Calculated properties

* ThOs4B4 (space group P4_2/n): DFT-r2SCAN net magnetic moment 0.00 μB/atom